Calculated properties

Within a collision-limit estimate on ωB97M(2)//PBE0-D3(BJ), the gas-phase reaction BeF2 → BeF + F (remark: not checked against measurements) is found to have a log10 of an upper bound on the high-pressure rate constant in s⁻¹ (200 °C) of -57.8, a log10 of an upper bound on the high-pressure rate constant in s⁻¹ (300 °C) of -44.7 and a log10 of an upper bound on the high-pressure rate constant in s⁻¹ (400 °C) of -35.5.
Within HSE, Fe_i in rock salt magnesium oxide (remark: a lower state may be missing; this method missed its lab check) is found to have a highest stable charge of 3 e and a lowest stable charge of 0.00 e.
Within r2SCAN on r2SCAN+rVV10 geometries, a C atom (in C10H24MoN3; bonded to N and 3 C; C-N 1.49 Å, C-C 1.53 to 1.54 Å) of the adsorbed product of the step O-H* + Mo(NtBu)2(NMe2)2 → O-Mo(NtBu)2(NMe2)* + HNMe2 on hydroxylated (-111) face of monoclinic-phase HfO2 bearing 2.3 terminal and 2.3 bridging OH groups per square nanometer (coverage 0.76 × 10¹⁴ cm⁻²) (remark: the product may have lower forms) is found to have a Bader charge of C (ground state) of 0.40 e, a Bader charge of C (with the core hole, counting its charge) of -0.68 e and an adsorbate's gain of Bader electrons with the core hole (which overstates the charge transfer) of 0.19.
Within r²SCAN, nitrogen substituting for oxygen in amorphous indium gallium zinc oxide (In:Ga:Zn = 1:3:2) (O site, original bond lengths 1.87 Å (Ga), 2.07 Å (In), 2.07 Å (In), Fermi energy at the CBM, relative to ½N2 and ½O2) (remark: a learned potential made the glass; not checked against measurements, and a related check on crystals missed; one site in one model; the holes would rather be in the valence band) is found to have a formation energy (charge +1) of 6.27 eV.
Within HSE, Ti_B in h-boron nitride (remark: this method missed its lab check on levels) is found to have a zero phonon line (hole capture at charge 0) of 3.11 eV, a relaxation energy (hole capture at charge 0) of 0.57 eV, a mean phonon energy (hole capture at charge 0) of 118 meV, a lower bound on the Huang Rhys factor (hole capture at charge 0) of 4.8, a classical barrier to nonradiative capture (hole capture at charge 0) of 2.85 eV and an emission peak if radiative (hole capture at charge 0) of 2.54 eV.
Within transition-state theory on rev-vdW-DF2//r2SCAN+rVV10, the etch step (*N)2(*NH)SiF + HCl(g) → (*N)2SiClF···*NH2 (HCl adding across the Si-N back bond (to *NH)) on F/NH-terminated β-Si3N4(0001) (6.0 F/nm², 6.0 NH/nm²) (cell area 1.50 nm²) (remark: r2SCAN+rVV10 missed its lab check on barriers) is found to have a log10 of the rate of crossing the barrier in s⁻¹ (from the gas at 1 Torr, per free site, 25 °C) of -16.9, a log10 of the rate of crossing the barrier in s⁻¹ (from the gas at 1 Torr, per free site, 250 °C) of -8.8, a log10 of the rate of crossing the barrier in s⁻¹ (from the gas at 1 Torr, per free site, 600 °C) of -4.4, a log10 of the rate constant of crossing the barrier in s⁻¹ (from the adsorbed state, 25 °C) of -11.3 and a log10 of the rate constant of crossing the barrier in s⁻¹ (from the adsorbed state, 250 °C) of -1.8.
Within PBEsol ΔSCF on r2SCAN+rVV10 geometries, a Br atom (bonded to Si of the surface; one of 2 alike) of reacted Br2 (split into 2 × Br (on Si)) on 2×1-reconstructed Si(100) slab with both atoms of every dimer singly H-terminated (coverage 0.85 × 10¹⁴ cm⁻²) (remark: its lab check passed, but had no case like this; other products may be lower) is found to have a core-level Br 3d5/2 binding energy (from the vacuum level of the adsorbate-free surface, calibrated to one measured line) of 74.04 eV.
Within CCSD(T)//ωB97X-D3(BJ), the gas-phase dissociative ionization e⁻ + GeH2(tBu) → GeH(tBu) + H⁺ + 2 e⁻ (remark: not checked against measurements) is found to have a thermochemical threshold energy at 0 K of 16.03 eV.